First-principles data

freestanding HfO₂ membrane with (001) faces and 6 cation layers, derived from the polar oIII polymorph (Pca2_1), polar axis: c, cell area: 26 Å², H₂O uptake: 4 per face per cell, face labels: as-cut polarization by HSE06 on r2SCAN+rVV10 geometries (remark: not checked against measurements; the film left that phase as it relaxed, and what it became depends on the search; some molecules are loosely bound and turn easily; sensitive to the arrangement of H; the k-mesh can miss a band edge) -> ionization potential (IP) on the positive-polarization side 5.82 eV, ionisation potential at the negatively polarised face 6.45 eV, EA (positive polar face) 1.04 eV, electron affinity (negative polarization face) 1.68 eV, calculated Eg (counting any surface states) 4.77 eV
a free-standing (100) film of 6 cation layers cut from non-polar orthorhombic (Pbcn) Hf0.5Zr0.5O2, indexed on a 4.9 × 5.7 × 5.2 Å cell, Hf and Zr in alternate planes, in-plane lattice relaxed, with areas as cut, bare by one-shot HSE06 on r2SCAN+rVV10 orbitals and geometries (remark: this method missed its lab check; the k-mesh can miss a band edge) -> IP (bulk VBM, average of both sides) 8.89 eV
substrate-free ZrO₂ film 8 cation layers thick, cut parallel to the (100) plane of the tetragonal P42/nmc crystal, indexed with a = 3.6 Å, b = 3.6 Å, c = 5.2 Å, coverage of 4 H₂O per 37 Å² on each surface by r2SCAN+rVV10 (remark: not checked against measurements; some molecules are loosely bound and turn easily; sensitive to the arrangement of H; the k-mesh can miss a band edge) -> ionisation energy (mean of both faces) 7.39 eV, E_vac − E_CBM averaged over both faces 2.69 eV, calculated Eg (counting any surface states) 4.70 eV